DFT results

We ran SevenNet-l3i5+D3(BJ) (machine-learned potential) on S5SeSn3 (P3m1) (+3% [0001] uniaxial strain) and found that its strain energy is 1.422 meV/atom and its uniaxial stress (tension positive) is 0.600 GPa.
When NaFeSn2O6 (C2/c) (-1.6% biaxial strain in the (001) plane) is calculated with optB88-vdW (remark: not the ground state), the largest local magnetic moment (spin contribution) is 4.023 μB.
When Hf2S2Se4Zr (Cm) is calculated with r2SCAN+D3(BJ), the unit-cell edge length a is 13.79 Å, the b lattice parameter is 3.719 Å, the lattice parameter c is 8.859 Å, the ρ_calc is 6.285 g/cm3, the ⟨d_NN⟩ is 2.594 Å and the conventional unit-cell parameter β is 105.6 deg.
We ran PBE+D3(BJ) on ordered ZrS1.5Se0.5 (P-6m2) (remark: doubtful) and found that its density of electronic states g(E) within roughly 0.4 eV on either side of the Fermi level is 0.257 states/eV per atom.